Calculations on the (100) surface of HfGeO4 (space group Cmmm) (9.8 Å film) with HSE06@PBE yield a theoretical direct gap Eg,dir of 2.186 eV.
With GGA-PBEsol, we obtain for orthorhombic FeTeSe (space group Pmn2₁, no. 31) a V/N of 18.1 Å³ per atom.
Calculations on monoclinic NiPt₃Fe₂ (space group P2/m, no. 10) with EAM (force field) yield a B0 of 212 GPa.
With GGA-PBE, we obtain for monoclinic MoReTa₂S₈ (space group Cm, no. 8) (remark: doubtful: it includes the strain energy of another functional's geometry) a formation energy per atom of -1.00 eV per atom.
Calculations on a neutral Sn antisite on the Si site (Sn(Si)) in monoclinic Sn₃SiGe₄ (space group Cm, no. 8) (supercell size: 32 atoms, reference: pure elements) with r²SCAN+rVV10 (remark: doubtful: it includes the strain energy of another functional's geometry) yield a defect formation enthalpy ΔHf of 0.00 eV.
Calculations on a neutral Mo antisite on the Ru site (Mo(Ru)) (site 2 of 2) in hexagonal Ru₆MoW (space group P6̄m2, no. 187) (periodic cell with 24 atoms) with GGA-PBE yield a density of electronic states g(E) within roughly 0.4 eV on either side of the Fermi level of 0.909 states/eV per atom.
Calculations on a free-standing 2D crystal of NbSSe with r²SCAN (remark: doubtful) yield a work function of 6.01 eV.
With GGA-PBEsol, we obtain for a (111) film of Na2S (about 11 Å thick) a theoretical band gap of 2.41 eV.
With GGA-PBE, we obtain for P at the Ge position (P(Ge)) in rhombohedral GeSi₇ (space group R3m, no. 160) (1 in every 4 substituted) (remark: doubtful: it includes the strain energy of another functional's geometry) a substitution energy E_sub of 0.22 eV.
Measurements on Fe2CoO4 (Fd-3m) find a saturation moment per atom of 0.529 μB (inverse spinel, extrapolated to 0 K). With LDA (VWN), we obtain for cubic Fe₂CoO₄ (space group Fd3̄m, no. 227) a magnetic moment of 0.71 Bohr magnetons per atom.
Calculations on the (001) facet of B11 CuTi (17.8 Å slab) with GGA-PBE yield a nearest-neighbor distance averaged over all atoms of 2.603 Å, a distance between the top and bottom atomic planes of the slab of 15.93 Å and a shortest interatomic distance d_min of 2.571 Å.
Calculations on a neutral Si-on-Ti antisite in TiMoSi2 (space group Pmn21) (32-atom cell, from the pure elements) with GGA-PBEsol (remark: doubtful: it includes the strain energy of another functional's geometry) yield a defect formation enthalpy ΔHf of 3.57 eV.